Calculated properties

Ba2 O6 Sr1 W1(010) surface in C2/m, 12.0 Å film
functional: HSE06
average nearest-neighbor distance ⟨dNN⟩: 2.112 Å
extent of the slab's atomic coordinates along the surface normal: 11.30 Å
minimum distance between any two atoms: 1.795 Å

In1 Sr4 Zn1, (110) thin film, about 8 Å thick, with Al for the outermost In
functional: HSE12+SOC
density of electronic states g(E) within roughly 0.2 eV on either side of the Fermi level: 0.680 states/eV per atom

Ba1 Pt2 Sb2 in C2/m, neutral V_Pt (next to 1 Pt and 4 Sb), 40-atom cell, from the pure elements
functional: SevenNet-l3i5 (machine-learned potential)
E_form: 0.74 eV

Ca1 Cu1 P2, (100) thin film, about 10 Å thick (on the ordered crystal's own axes), with Y for the outermost Ca
functional: PBEsol
total magnetic moment per atom: 0.02 Bohr magnetons per atom